DFT results

## AuIn in P3m1
PBEsol results
mean atomic volume: 22.4 A^3/atom

## AgAlGe in F-43m
r2SCAN results
D(E) averaged from about 0.2 eV below to about 0.2 eV above EF: 0.191 states/eV per atom
average Fermi velocity: 8.009 10⁵ m/s
stiffness matrix element C11: 86.58 GPa
stiffness matrix element C12: 71.19 GPa
stiffness matrix element C44: -3.93 GPa

## Cs3RbLi2In2F12 in R3m
r2SCAN results
average electron effective mass: 0.70 mₑ

## Rb2AgBiCl6 in P4/mmm, at 8 GPa
PBE results
mean atomic volume: 26.8 A^3/atom

## TaCr3VN5 in Cm, under uniaxial strain of +3.6% in the [010] direction
MACE-MPA-0 (machine-learned potential) results
energy relative to the unstrained structure: 11.15 meV per atom
axial stress under uniaxial loading (tensile positive): 10.81 GPa

## VMoN2 in P4/mmm
RPBE results
total magnetic moment per atom: 0.16 μB per atom

## Hf2Zr3S10 in C2/m
PBEsol results
remark: doubtful: it includes the strain energy of another functional's geometry
formation energy: -1.47 eV per atom

## ZrSi5N8 in R-3m
GFN1-xTB (tight binding) results
remark: doubtful
average electron effective mass: 2.59 mₑ

## LaHg2 in P6/mmm
r²SCAN+D4 results
D(E) averaged from about 0.2 eV below to about 0.2 eV above EF: 0.712 states/eV per atom
average Fermi velocity: 5.328 10⁵ m/s

## AlNbO4 in P2_1/c, at 3 GPa
PW91 results
computed direct gap Eg,dir: 2.178 eV

## HfSiO4 in P-6m2
r2SCAN results
computed direct gap Eg,dir: 5.322 eV

## Co2Rh in I4/mcm, in the unit cell of Co2Cu
vdW-DF-C09 results
total magnetic moment per atom: 1.17 μB per atom

## CdNi3O4 in C2/m, applied [100]–[001] shear of +0.75%
PBEsol results
D(E) averaged from about 0.4 eV below to about 0.4 eV above EF: 0.353 states/eV per atom
largest on-site spin moment: 1.439 Bohr magnetons
energy relative to the unstrained structure: 0.030 meV per atom
tangential stress: 0.023 GPa

## PbZrO3 in Pm-3m, in the unit cell of PbTiO3
PBE results
computed direct gap Eg,dir: 2.467 eV

## CsCl-type ScAl
PBEsol results
stiffness matrix element C44: 96.80 GPa
Hill-averaged Poisson ratio: 0.269

## WMoN2 in P3m1, (0001) plane strained biaxially by -4.5%, remaining dimensions unchanged
PBE results
mean distance to the closest neighbouring atom: 2.115 Å
minimum first-shell distance around N: 2.095 Å
distance from nitrogen to the furthest atom in its first coordination sphere: 2.190 Å

## zinc-blende SiGe in F-43m, ε_biax = -1% in the (001) plane
PBEsol results
lowest zone-centre optic mode frequency (negative when imaginary): 411.4 cm^-1

## MoSeTe in P-6m2, P-6m2 ordering, 7% unlike pairs
rev-vdW-DF2 results
hole eff. mass (directional harmonic avg.): 0.983 mₑ
energy relative to the P-6m2 ordering with 0% unlike pairs: 0.137 meV per atom

## PbCdSe2 in Cm
PET-OMAD-S (machine-learned potential) results
Hill shear modulus: 23.03 GPa
VRH Young's modulus: 60.87 GPa
Hill-averaged Poisson ratio: 0.322
longitudinal sound velocity vl (polycrystalline): 3.337 km s⁻¹
isotropic aggregate VS: 1.711 km s⁻¹
θD from elastic constants: 194.6 K

## Ru4Cu3Al3 in C2/m, ε_biax = +3% in the (001) plane
PET-OMAD-S (machine-learned potential) results
energy relative to the unstrained structure: 10.78 meV per atom
⟨σ∥⟩ (tension positive): 4.648 GPa

## TaVMoSi6 in P2, ε_biax = +1.2% in the (001) plane
PBE results
D(E) averaged from about 0.2 eV below to about 0.2 eV above EF: 0.430 states/eV per atom
energy relative to the unstrained structure: 5.336 meV per atom
⟨σ∥⟩ (tension positive): 5.109 GPa

## In5Al2N5Sb2 in R3m
rev-vdW-DF2 results
remark: doubtful: it includes the strain energy of another functional's geometry
formation energy: -0.10 eV per atom

## Zr2Nb2CrC5 in R-3m
PET-OMat-S (machine-learned potential) results
Hill shear modulus: 163.8 GPa
VRH Young's modulus: 401.9 GPa
stiffness matrix element C11: 465.8 GPa
stiffness matrix element C12: 139.0 GPa
stiffness matrix element C13: 143.4 GPa
stiffness matrix element C33: 426.1 GPa

## LiNbCl6 in R-3
PBEsol results
hole eff. mass (directional harmonic avg.): 1.402 mₑ
Hill shear modulus: 10.55 GPa
VRH Young's modulus: 25.37 GPa
stiffness matrix element C11: 24.85 GPa
stiffness matrix element C12: 4.86 GPa

## Zn3InScO6 in R3m, in the unit cell of Zn3InGaO6
r2SCAN results
average electron effective mass: 0.32 mₑ

## BaNbO2S in P4/mmm
LAK results
mean atomic volume: 17.9 A^3/atom

## MgS in P6_3mc, at 1.5 GPa
PBEsol results
computed bandgap energy: 3.44 eV

## Ni2PCl in P-4m2
PBE results
mean atomic volume: 15.9 A^3/atom

## rock-salt MnS
WC results
remark: not the ground state
bulk modulus K: 67 GPa
experiment: bulk modulus 81 GPa (alabandite, isothermal, static compression)

## C15 SrPd2 in Fd-3m, in the unit cell of SrRh2
PET-MAD-S 1.6 (machine-learned potential) results
lowest zone-centre optic mode frequency (negative when imaginary): 80.26 cm^-1

## SnGeO2, sheet
r2SCAN results
remark: doubtful
electron affinity (EA): 3.57 eV

## Ge2Ga2S5 in P-3m1
rev-vdW-DF2 results
a-axis length: 3.659 Å
c: 15.00 Å
ρ_calc: 4.250 g cm⁻³
mean distance to the closest neighbouring atom: 2.525 Å